Relaxed structures from a DFT study of Al(CH3CH(CH2)CH3)(CH2CHCH2) adsorbed on Al-terminated Ni2Al3(10-11)

They can include metastable forms and reference structures, such as a clean host or a free molecule. Learned potentials proposed many of the starting structures, and made any amorphous part.

A slab (Al61C7H14Ni30), relaxed in rev-vdW-DF2 with the first 50 atoms held:
112
Lattice="11.7163 0 0 -5.5533 10.3166 0 0 0 27.5" pbc="T T F"
Al 5.361 1.13 6
Al 1.908 3.193 6
Al -1.546 5.256 6
Al 6.716 7.32 6
Al 3.262 9.383 6
Al 2.685 0.572 6.107
Al 8.154 1.882 6.054
Al -0.769 2.635 6.107
Al 4.7 3.946 6.054
Al 7.493 4.698 6.107
Al 1.246 6.009 6.054
Al 4.039 6.762 6.107
Al -2.208 8.072 6.054
Al 0.585 8.825 6.107
Al 6.055 10.136 6.054
Ni 9.837 0.777 7.418
Ni 6.383 2.841 7.418
Ni 2.929 4.904 7.418
Ni -0.524 6.967 7.418
Ni -3.978 9.031 7.418
Ni 7.162 0.221 7.528
Ni 3.708 2.284 7.528
Ni 0.254 4.348 7.528
Ni -3.2 6.411 7.528
Ni 5.063 8.474 7.528
Al 2.598 0.427 8.839
Al -0.856 2.49 8.839
Al 7.407 4.553 8.839
Al 3.953 6.617 8.839
Al 0.499 8.68 8.839
Al 5.391 1.179 8.892
Al 8.184 1.932 8.946
Al 1.937 3.243 8.892
Al 4.73 3.995 8.946
Al -1.517 5.306 8.892
Al 1.276 6.059 8.946
Al 6.746 7.369 8.892
Al -2.178 8.122 8.946
Al 3.292 9.433 8.892
Al 6.085 10.185 8.946
Ni 7.074 0.074 10.257
Ni 3.62 2.138 10.257
Ni 0.166 4.201 10.257
Ni -3.287 6.264 10.257
Ni 4.975 8.328 10.257
Ni 0.945 1.582 10.366
Ni 9.207 3.645 10.366
Ni 5.753 5.708 10.366
Ni 2.299 7.771 10.366
Ni -1.155 9.835 10.366
Al 8.094 1.822 11.648
Al -2.232 7.977 11.635
Al 5.996 10.037 11.637
Al 2.625 0.449 11.705
Al -0.845 2.517 11.696
Al 1.955 3.288 11.745
Al 4.629 3.852 11.707
Al 7.407 4.568 11.715
Al 1.201 5.908 11.677
Al 0.508 8.692 11.703
Al 3.304 9.491 11.748
Al 5.425 1.224 11.769
Al -1.493 5.336 11.831
Al 3.982 6.661 11.751
Al 6.79 7.399 11.753
Ni 0.84 1.374 13.106
Ni 9.868 0.875 13.246
Ni 9.123 3.467 13.213
Ni 2.987 4.976 13.168
Ni 5.641 5.542 13.207
Ni 2.207 7.62 13.177
Ni -3.922 9.101 13.246
Ni -1.276 9.665 13.187
Ni 6.387 2.972 13.33
Ni -0.429 7.05 13.288
Al 5.22 1.214 14.448
Al 7.934 1.591 14.402
Al -0.685 2.637 14.425
Al 1.961 3.147 14.411
Al 7.582 4.82 14.443
Al 6.64 7.341 14.426
Al -2.375 7.758 14.39
Al 0.642 8.969 14.432
Al 3.298 9.358 14.434
Al 5.915 9.914 14.429
Al 2.663 0.598 14.481
Al -1.455 5.229 14.607
Al 1.285 5.908 14.598
Al 3.988 6.726 14.648
Al 4.586 3.919 14.779
Al 0.41 4.232 16.377
C 3.441 5.983 16.502
C 4.195 4.642 16.648
C 1.903 5.92 16.691
H 1.494 6.941 16.839
H -0.611 1.583 17.093
H 9.221 3.264 17.119
H 5.161 4.822 17.153
H 3.815 6.716 17.242
H 3.645 3.911 17.269
H 1.69 5.427 17.667
H 8.734 1.684 17.8
C 9.394 2.555 17.947
C -0.853 2.135 18.032
C 0.078 3.356 18.135
H 1.075 3.041 18.498
H 9.084 3.059 18.878
H -0.314 4.068 18.884
H 10.421 0.269 19.087
H 0.403 0.796 19.216
C 11.077 1.149 19.185
H -0.861 1.633 20.15

A slab (Al61C7H14Ni30), relaxed in rev-vdW-DF2 with the first 50 atoms held:
112
Lattice="11.7163 0 0 -5.5533 10.3166 0 0 0 27.5" pbc="T T F"
Al 5.361 1.13 6
Al 1.908 3.193 6
Al -1.546 5.256 6
Al 6.716 7.32 6
Al 3.262 9.383 6
Al 2.685 0.572 6.107
Al 8.154 1.882 6.054
Al -0.769 2.635 6.107
Al 4.7 3.946 6.054
Al 7.493 4.698 6.107
Al 1.246 6.009 6.054
Al 4.039 6.762 6.107
Al -2.208 8.072 6.054
Al 0.585 8.825 6.107
Al 6.055 10.136 6.054
Ni 9.837 0.777 7.418
Ni 6.383 2.841 7.418
Ni 2.929 4.904 7.418
Ni -0.524 6.967 7.418
Ni -3.978 9.031 7.418
Ni 7.162 0.221 7.528
Ni 3.708 2.284 7.528
Ni 0.254 4.348 7.528
Ni -3.2 6.411 7.528
Ni 5.063 8.474 7.528
Al 2.598 0.427 8.839
Al -0.856 2.49 8.839
Al 7.407 4.553 8.839
Al 3.953 6.617 8.839
Al 0.499 8.68 8.839
Al 5.391 1.179 8.892
Al 8.184 1.932 8.946
Al 1.937 3.243 8.892
Al 4.73 3.995 8.946
Al -1.517 5.306 8.892
Al 1.276 6.059 8.946
Al 6.746 7.369 8.892
Al -2.178 8.122 8.946
Al 3.292 9.433 8.892
Al 6.085 10.185 8.946
Ni 7.074 0.074 10.257
Ni 3.62 2.138 10.257
Ni 0.166 4.201 10.257
Ni -3.287 6.264 10.257
Ni 4.975 8.328 10.257
Ni 0.945 1.582 10.366
Ni 9.207 3.645 10.366
Ni 5.753 5.708 10.366
Ni 2.299 7.771 10.366
Ni -1.155 9.835 10.366
Al 4.676 3.851 11.635
Al 1.188 5.91 11.637
Al -2.268 8.012 11.649
Al 2.598 0.441 11.715
Al 8.108 1.781 11.677
Al 7.416 4.566 11.703
Al -1.505 5.365 11.748
Al 3.979 6.64 11.705
Al 0.51 8.708 11.698
Al 3.309 9.477 11.747
Al 5.983 10.042 11.707
Al 5.415 1.21 11.829
Al -0.827 2.534 11.751
Al 1.981 3.272 11.753
Al 6.78 7.415 11.768
Ni 2.194 7.565 13.107
Ni 9.894 0.849 13.169
Ni 0.832 1.416 13.206
Ni 9.114 3.494 13.177
Ni 2.985 4.975 13.246
Ni 5.632 5.538 13.186
Ni -0.494 7.065 13.247
Ni -1.239 9.657 13.214
Ni 6.479 2.925 13.286
Ni -3.975 9.162 13.329
Al 2.774 0.694 14.441
Al 1.832 3.214 14.426
Al 4.533 3.631 14.39
Al 7.549 4.843 14.432
Al -1.512 5.232 14.434
Al 1.106 5.787 14.429
Al 6.574 7.405 14.448
Al -2.428 7.782 14.402
Al 0.668 8.824 14.431
Al 3.315 9.336 14.415
Al 4.017 6.788 14.481
Al 5.455 1.103 14.6
Al 8.192 1.783 14.599
Al -0.821 2.601 14.648
Al 5.941 10.11 14.779
Al 7.317 0.107 16.378
C 10.349 1.859 16.501
C 11.103 0.519 16.648
C 8.812 1.798 16.69
H 8.403 2.818 16.838
H 0.666 7.81 17.143
H -1.169 9.544 17.105
H 0.352 0.697 17.154
H -0.992 2.593 17.241
H 4.998 10.104 17.268
H 8.597 1.304 17.666
H -1.709 7.999 17.823
C -1.024 8.854 17.954
C 0.43 8.392 18.065
C 1.396 9.588 18.148
H 2.381 9.251 18.525
H 6.575 0.009 18.882
H -1.328 9.39 18.868
H -0.078 6.568 19.162
C 0.602 7.431 19.246
H 1.633 7.05 19.3
H 0.382 7.947 20.195

A slab (Al61C7H14Ni30), relaxed in rev-vdW-DF2 with the first 50 atoms held:
112
Lattice="11.7163 0 0 -5.5533 10.3166 0 0 0 27.5" pbc="T T F"
Al 5.361 1.13 6
Al 1.908 3.193 6
Al -1.546 5.256 6
Al 6.716 7.32 6
Al 3.262 9.383 6
Al 2.685 0.572 6.107
Al 8.154 1.882 6.054
Al -0.769 2.635 6.107
Al 4.7 3.946 6.054
Al 7.493 4.698 6.107
Al 1.246 6.009 6.054
Al 4.039 6.762 6.107
Al -2.208 8.072 6.054
Al 0.585 8.825 6.107
Al 6.055 10.136 6.054
Ni 9.837 0.777 7.418
Ni 6.383 2.841 7.418
Ni 2.929 4.904 7.418
Ni -0.524 6.967 7.418
Ni -3.978 9.031 7.418
Ni 7.162 0.221 7.528
Ni 3.708 2.284 7.528
Ni 0.254 4.348 7.528
Ni -3.2 6.411 7.528
Ni 5.063 8.474 7.528
Al 2.598 0.427 8.839
Al -0.856 2.49 8.839
Al 7.407 4.553 8.839
Al 3.953 6.617 8.839
Al 0.499 8.68 8.839
Al 5.391 1.179 8.892
Al 8.184 1.932 8.946
Al 1.937 3.243 8.892
Al 4.73 3.995 8.946
Al -1.517 5.306 8.892
Al 1.276 6.059 8.946
Al 6.746 7.369 8.892
Al -2.178 8.122 8.946
Al 3.292 9.433 8.892
Al 6.085 10.185 8.946
Ni 7.074 0.074 10.257
Ni 3.62 2.138 10.257
Ni 0.166 4.201 10.257
Ni -3.287 6.264 10.257
Ni 4.975 8.328 10.257
Ni 0.945 1.582 10.366
Ni 9.207 3.645 10.366
Ni 5.753 5.708 10.366
Ni 2.299 7.771 10.366
Ni -1.155 9.835 10.366
Al 4.672 3.856 11.633
Al 1.19 5.912 11.638
Al -2.265 8.012 11.649
Al 2.599 0.439 11.714
Al 8.111 1.778 11.68
Al 7.419 4.57 11.701
Al -1.503 5.363 11.746
Al 3.979 6.641 11.706
Al 0.513 8.715 11.709
Al 5.979 10.042 11.71
Al 5.414 1.219 11.802
Al -0.828 2.529 11.752
Al 1.98 3.271 11.754
Al 6.781 7.416 11.767
Al 3.306 9.474 11.761
Ni 2.193 7.568 13.116
Ni 9.889 0.844 13.179
Ni 0.836 1.415 13.202
Ni 9.114 3.49 13.179
Ni 2.987 4.971 13.245
Ni 5.634 5.538 13.184
Ni -0.492 7.062 13.248
Ni -1.238 9.654 13.215
Ni 6.479 2.937 13.27
Ni -3.972 9.163 13.327
Al 2.782 0.696 14.443
Al 1.839 3.208 14.43
Al 4.534 3.619 14.386
Al 7.547 4.84 14.434
Al -1.516 5.232 14.43
Al 1.104 5.776 14.426
Al 6.572 7.407 14.444
Al -2.428 7.781 14.403
Al 5.485 1.09 14.524
Al 4.019 6.777 14.479
Al 0.663 8.811 14.459
Al 3.325 9.324 14.451
Al 8.186 1.787 14.607
Al -0.814 2.603 14.64
Al 5.952 10.115 14.781
Al 7.344 0.096 16.388
C 10.38 1.868 16.498
C 11.141 0.533 16.649
C 8.848 1.796 16.695
H 8.432 2.811 16.863
H 0.398 0.721 17.137
H -0.964 2.608 17.232
H 5.048 10.123 17.285
H 5.949 2.467 17.489
H 4.493 0.462 17.582
H 8.643 1.286 17.663
C 0.907 10.094 18.146
H 0.638 9.021 18.173
C 5.205 0.628 18.417
C 5.531 2.123 18.451
H 4.633 2.725 18.655
H 1.637 10.242 18.966
H 6.273 2.343 19.238
C 4.507 0.198 19.711
H -1.315 9.448 19.681
H 3.585 0.777 19.881
H 5.169 0.354 20.578

A slab (Al61C7H14Ni30), relaxed in rev-vdW-DF2 with the first 50 atoms held:
112
Lattice="11.7163 0 0 -5.5533 10.3166 0 0 0 27.5" pbc="T T F"
Al 5.361 1.13 6
Al 1.908 3.193 6
Al -1.546 5.256 6
Al 6.716 7.32 6
Al 3.262 9.383 6
Al 2.685 0.572 6.108
Al 8.154 1.882 6.054
Al -0.769 2.635 6.108
Al 4.7 3.946 6.054
Al 7.493 4.698 6.108
Al 1.246 6.009 6.054
Al 4.039 6.762 6.108
Al -2.208 8.072 6.054
Al 0.585 8.825 6.108
Al 6.055 10.136 6.054
Ni 9.837 0.777 7.418
Ni 6.383 2.841 7.418
Ni 2.929 4.904 7.418
Ni -0.524 6.967 7.418
Ni -3.978 9.031 7.418
Ni 7.162 0.221 7.528
Ni 3.708 2.284 7.528
Ni 0.254 4.348 7.528
Ni -3.2 6.411 7.528
Ni 5.063 8.474 7.528
Al 2.598 0.427 8.839
Al -0.856 2.49 8.839
Al 7.407 4.553 8.839
Al 3.953 6.617 8.839
Al 0.499 8.68 8.839
Al 5.391 1.179 8.892
Al 8.184 1.932 8.946
Al 1.937 3.243 8.892
Al 4.73 3.995 8.946
Al -1.517 5.306 8.892
Al 1.276 6.059 8.946
Al 6.746 7.369 8.892
Al -2.178 8.122 8.946
Al 3.292 9.433 8.892
Al 6.085 10.185 8.946
Ni 7.074 0.074 10.257
Ni 3.62 2.138 10.257
Ni 0.166 4.201 10.257
Ni -3.287 6.264 10.257
Ni 4.975 8.328 10.257
Ni 0.945 1.582 10.366
Ni 9.207 3.645 10.366
Ni 5.753 5.708 10.366
Ni 2.299 7.771 10.366
Ni -1.155 9.835 10.366
Al 8.094 1.817 11.631
Al 1.213 5.922 11.644
Al 6.008 10.064 11.632
Al 2.624 0.485 11.744
Al -0.854 2.512 11.709
Al 4.646 3.837 11.697
Al 3.961 6.621 11.702
Al 6.754 7.428 11.743
Al -2.263 7.981 11.653
Al 0.516 8.694 11.703
Al 5.421 1.212 11.767
Al 1.953 3.29 11.77
Al 7.452 4.617 11.78
Al -1.467 5.343 11.755
Al 3.315 9.476 11.773
Ni -1.265 9.663 13.142
Ni 0.827 1.394 13.186
Ni 6.412 2.93 13.192
Ni 9.084 3.469 13.236
Ni 5.672 5.523 13.172
Ni 2.189 7.582 13.213
Ni 9.9 0.864 13.269
Ni 2.997 4.978 13.277
Ni -0.466 7.053 13.268
Ni -3.918 9.11 13.251
Al 7.965 1.609 14.369
Al -0.694 2.766 14.435
Al -1.674 5.307 14.431
Al 1.052 5.664 14.399
Al 4.137 6.86 14.424
Al 6.834 7.21 14.396
Al 0.611 8.92 14.442
Al 5.879 9.791 14.389
Al 5.337 1.139 14.457
Al 1.971 3.128 14.475
Al -2.304 7.903 14.482
Al 3.231 9.38 14.473
Al 2.676 0.569 14.555
Al 4.642 3.861 14.673
Al 7.418 4.542 14.786
C 5.179 4.12 16.619
C 6.714 4.053 16.643
H -2.094 8.63 16.556
Al 4.064 1.362 16.82
H 7.038 3.005 16.81
H 4.886 5.176 16.813
H -4.178 9.782 17.351
H 7.148 4.647 17.468
H -4.294 8.01 17.538
C 4.453 3.172 17.589
C -2.254 8.795 17.666
H 3.471 3.598 17.873
C -3.761 8.911 17.884
H -2.211 6.638 18.029
C -1.529 10.087 18.048
H -0.616 7.432 18.139
H -0.45 9.882 18.198
C -1.689 7.552 18.356
H 5.015 3.05 18.537
H 3.65 0.117 19.03
H -3.975 9.041 18.957
H -1.804 7.64 19.448

A slab (Al61C7H14Ni30), relaxed in rev-vdW-DF2 with the first 50 atoms held:
112
Lattice="11.7163 0 0 -5.5533 10.3166 0 0 0 27.5" pbc="T T F"
Al 5.361 1.13 6
Al 1.908 3.193 6
Al -1.546 5.256 6
Al 6.716 7.32 6
Al 3.262 9.383 6
Al 2.685 0.572 6.107
Al 8.154 1.882 6.054
Al -0.769 2.635 6.107
Al 4.7 3.946 6.054
Al 7.493 4.698 6.107
Al 1.246 6.009 6.054
Al 4.039 6.762 6.107
Al -2.208 8.072 6.054
Al 0.585 8.825 6.107
Al 6.055 10.136 6.054
Ni 9.837 0.777 7.418
Ni 6.383 2.841 7.418
Ni 2.929 4.904 7.418
Ni -0.524 6.967 7.418
Ni -3.978 9.031 7.418
Ni 7.162 0.221 7.528
Ni 3.708 2.284 7.528
Ni 0.254 4.348 7.528
Ni -3.2 6.411 7.528
Ni 5.063 8.474 7.528
Al 2.598 0.427 8.839
Al -0.856 2.49 8.839
Al 7.407 4.553 8.839
Al 3.953 6.617 8.839
Al 0.499 8.68 8.839
Al 5.391 1.179 8.892
Al 8.184 1.932 8.946
Al 1.937 3.243 8.892
Al 4.73 3.995 8.946
Al -1.517 5.306 8.892
Al 1.276 6.059 8.946
Al 6.746 7.369 8.892
Al -2.178 8.122 8.946
Al 3.292 9.433 8.892
Al 6.085 10.185 8.946
Ni 7.074 0.074 10.257
Ni 3.62 2.138 10.257
Ni 0.166 4.201 10.257
Ni -3.287 6.264 10.257
Ni 4.975 8.328 10.257
Ni 0.945 1.582 10.366
Ni 9.207 3.645 10.366
Ni 5.753 5.708 10.366
Ni 2.299 7.771 10.366
Ni -1.155 9.835 10.366
Al 5.994 10.043 11.622
Al 2.621 0.454 11.691
Al 5.424 1.222 11.75
Al 8.112 1.81 11.651
Al -0.841 2.518 11.713
Al 1.958 3.31 11.723
Al 4.643 3.859 11.654
Al 1.178 5.931 11.69
Al 3.957 6.631 11.72
Al 6.767 7.412 11.741
Al -2.263 7.97 11.672
Al 0.511 8.694 11.701
Al 7.453 4.61 11.778
Al -1.481 5.357 11.765
Al 3.308 9.477 11.774
Ni 0.84 1.386 13.119
Ni -1.256 9.681 13.148
Ni 9.143 3.476 13.247
Ni 5.65 5.528 13.152
Ni -0.49 7.062 13.246
Ni 2.203 7.606 13.206
Ni -3.924 9.107 13.175
Ni 9.895 0.856 13.278
Ni 6.411 2.912 13.255
Ni 2.922 4.986 13.31
Al 5.285 1.144 14.445
Al 7.988 1.615 14.434
Al 1.977 3.08 14.377
Al 6.76 7.284 14.423
Al 5.94 9.86 14.402
Al 2.667 0.544 14.479
Al -0.688 2.647 14.472
Al 4.572 3.778 14.476
Al -1.635 5.328 14.515
Al 4.1 6.796 14.487
Al 0.606 8.899 14.463
Al 3.277 9.354 14.479
Al 7.416 4.609 14.629
Al 1.115 5.91 14.592
Al -2.293 7.995 14.55
C 0.41 3.461 16.087
C 0.325 4.982 16.287
H 1.449 3.117 16.35
Al -3.215 6.263 16.377
C -1.121 5.391 16.65
H -0.146 2.908 16.881
H 0.989 5.287 17.122
H -4.161 9.087 17.142
H -1.046 6.368 17.166
H -1.536 4.657 17.369
H 5.97 7.212 17.68
C -4.604 8.966 18.146
H 6.23 9.624 18.212
C 7.961 6.582 18.266
C 6.74 7.507 18.423
H 7.739 5.589 18.699
H -2.903 6.987 18.843
H -3.86 9.321 18.878
C 6.106 7.372 19.811
H 5.225 8.025 19.916
H 5.787 6.336 20.002
H 6.83 7.651 20.595
